Calculated properties

[transition-state theory on ωB97M-V//r2SCAN+rVV10] amorphous HfO2 surface with an OH density of 6.7 nm⁻², reaction O-H* + HfCl4 → O-HfCl3* + HCl, 1.19 nm² cell, gas at 10 Pa (remark: not checked against measurements; one patch of a glass that a learned potential made): E_A (Arrhenius) for volatile product desorption at 250 °C = 0.19 eV, log10 k_des (k_des in s⁻¹) for the gaseous product at 250 °C = 12.4
[GGA-PBEsol] Ir_3 cluster supported on a MoS2 monolayer, lowest form found, unreacted with the surface (remark: the same calculation in r2SCAN+rVV10 missed its lab check; rests on an intact structure that is metastable against reacting with the surface): average adatom–adatom binding energy per atom of the cluster, isolated-adatom reference (positive = attractive) = 0.98 eV, energy required to detach a single atom from the cluster onto the bare surface as an isolated adatom = 1.58 eV, energy per atom relative to the bulk metal = 3.31 eV, average binding energy per atom of the supported cluster, free-atom reference (positive = bound) = 5.06 eV
[r2SCAN+rVV10] amorphous SiO2 surface with an OH density of 4.1 nm⁻², reaction O-[C3H9Si]* + Zr(NMe2)4 → O-Zr(NMe2)3* + [C3H9Si]NMe2 (Zr(NMe2)4 = tetrakis(dimethylamido)zirconium) at a full inhibitor layer of (dimethylamino)trimethylsilane (bound by SiMe3(NMe2) + H* → SiC3H9* + C2H7N; 2.8 per nm²), less one molecule per cell,, 1.45 nm² cell (remark: one patch of a glass that a learned potential made; the slab has a lower form): Bader partial charge on the reacting O atom in the transition-state structure = -1.68 e, Bader partial charge on the reacting Si atom in the transition-state structure = 2.98 e, Bader partial charge on the reacting Zr atom in the transition-state structure = 2.35 e, Bader partial charge on the reacting N atom in the transition-state structure = -1.24 e
[detailed balance with unit sticking on r2SCAN+rVV10//rev-vdW-DF2] CH3CCH/Co(0001) (remark: the same calculation in rev-vdW-DF2 missed its lab check on binding energies): base-10 logarithm of the desorption rate constant in s⁻¹ at 200 °C = -14.1, base-10 logarithm of the desorption rate constant in s⁻¹ at 300 °C = -8.6, base-10 logarithm of the desorption rate constant in s⁻¹ at 400 °C = -4.8
[optB88-vdW//rev-vdW-DF2] the reaction CH3NCH2* → CH3NCH* + H* on Mo/Si-terminated tetragonal MoSi2(110) (remark: not checked against measurements): reaction energy E_rxn, non-interacting separate adsorbates = -0.08 eV
[r2SCAN with HSE06 band edges] 3C-SiC in F-43m, Ir on Si's site (remark: a charge may not be stable): max. stable charge state q = 2 e
[DD-r2SCAN] rutile germanium oxide in P4_2/mnm, complex of substitutional arsenic on the germanium site and a hydrogen interstitial, in its lowest form at each charge (remark: the pair may not be bound; not checked against measurements): relaxation volume of the defect with charge +2, electron chemical potential at the VBM = 2.8 Å³, charge-state +2 relaxation volume, Fermi level pinned to the conduction band edge = 19.5 Å³, biaxial strain coefficient of the formation energy ((001) plane, tensile strain positive) in charge state +2, Fermi energy at the valence-band maximum = -91 meV/%, strain sensitivity of the defect formation energy under [100] uniaxial tensile stress, signed minimum over orientations (q = +2, Fermi level at VBM) = -64 meV/%, max. dE_f/dε over orientations (uniaxial stress ∥ [100], tensile ε > 0, q = +2, E_F = E_VBM) = 16 meV/%
[HISS + one-dimensional multiphonon theory with HSE06 coupling] ordered Hf0.5Zr0.5O2 in Pc, substitutional platinum on the hafnium site, net spin 0 μB at charge 0 and 1 μB at charge -1 (remark: the host also self-traps holes; other routes probably dominate; depends on where the coupling is taken; such values missed their lab check badly, and real capture can be far faster): σ_p (direct multiphonon, 300 K, q = -1) = 1.2e-20 cm²
[HSE06-D3(BJ)//r2SCAN+rVV10] amorphous Al2O3 surface with an OH density of 7.2 nm⁻², reaction MoCl5 → MoCl4* + Cl* at a full inhibitor layer of benzotriazole (bound by benzotriazole + OH* → C6H4N3* + H2O; 3.6 per nm²), less one molecule per cell,, 1.11 nm² cell (remark: not checked against measurements; an unconfirmed saddle; one patch of a glass that a learned potential made; the slab has a lower form): transition-state energy referenced to the reactants at infinite separation = -0.68 eV, energy barrier with respect to the adsorbed state = 0.86 eV, inhibitor-induced shift in transition-state energy (inhibited minus uninhibited surface, each at its best site) = 1.28 eV
[PBE0-D3(BJ)//ωB97X-D3(BJ)] gas-phase dissociative ionization e⁻ + SnMe3(OCH2CF3) → SnMe3 + OCH2CF3⁺ (rearranged) + 2 e⁻ (remark: not checked against measurements): minimum energy thermochemically required for the reaction at 0 K = 11.51 eV
[HSE06 on r2SCAN geometries] InGaZnO4 (amorphous, low density, 5.53 g/cm³), O atom (bonded to 1 In and 2 Ga; 2.65 Å from the defect) at an O vacancy holding one H (charge +1; as H on metal; the missing O was bonded to 2 In and 1 Ga; nearest metals Ga at 2.0 Å, In at 2.1 Å, In at 2.7 Å, Ga at 3.0 Å and Zn at 3.3 Å) (remark: such values missed their lab check; a learned potential made the glass): C_Q (e²qQ/h) of ¹⁷O = 5.81 MHz
[ωB97M-V/SMD//B3LYP-D4] HF-induced splitting of Si(OH)3-NHBH2 (SiBN model cluster) at its Si–N bond with H3O⁺ as co-reactant under aqueous conditions, 3 further explicit waters, etchant at 1 mol/L, its parts already together, associative path (remark: this method missed its lab check; the change with temperature is unreliable; ωB97M-V's Si-N barriers are far below those from measured etch rates): Δ‡G at 80 °C (greatest increase from the reactants or any preceding local minimum) = 72.8 kJ mol⁻¹, log₁₀(k_TST/s⁻¹) per bond (80 °C, [preassociated etchant] = 1 M) = 2.1